According to HSE06 on r²SCAN geometries, an O atom (bonded to 3 In and 1 Zn; 3.33 Å from the defect) at interstitial H (charge -1; as H on metal; nearest metals In at 1.8 Å, In at 2.0 Å, In at 3.3 Å, Zn at 3.4 Å and Ga at 3.4 Å) in amorphous InGaZnO4 of low density (5.53 g/cm³) (remark: such values missed their lab check; a learned potential made the glass; usually not the lowest form at this charge) has an oxygen-17 quadrupolar coupling C_Q of 3.83 MHz. At the r²SCAN + a Boltzmann size-effect model level, Mo2CoB2 (#71) ((101) surface orientation, [11-1] transport direction, no grain boundaries, purely diffuse surface scattering) (remark: not checked against measurements; its bulk resistivity comes from a calculation that missed its lab check) shows a film resistivity ρ at t = 5 nm, T = 295 K of 35.3 μΩ·cm, a film resistivity ρ at t = 10 nm, T = 295 K of 29.1 μΩ·cm and a film resistivity ρ at t = 20 nm, T = 295 K of 26.0 μΩ·cm. According to transition-state theory with Eckart tunneling on ωB97M-V//ωB97X-D3(BJ), the ligand-exchange channel of the gas-phase HfCl4 + SiH3N(CH3)2 reaction leading to Hf(N(CH3)2)Cl3 + SiH3Cl (remark: not checked against measurements) has a decadic logarithm of the fraction of reactive collisions in the infinite-pressure limit at 100 °C of -9.4, a decadic logarithm of the fraction of reactive collisions in the infinite-pressure limit at 200 °C of -8.7, a decadic logarithm of the fraction of reactive collisions in the infinite-pressure limit at 300 °C of -8.2 and a decadic logarithm of the fraction of reactive collisions in the infinite-pressure limit at 400 °C of -7.8. According to rev-vdW-DF2, the elementary step cyclo-C5* → CCCCC* on the Mo(110) surface (ring-C5: a ring of bare carbon atoms) (remark: this method missed its lab check) has a forward activation barrier from the adsorbed reactant of 0.36 eV.